According to HSE06+D3, tetragonal OF2 (I41/amd) (pressurized to 1 GPa) has a calculated smallest direct gap of 6.018 eV.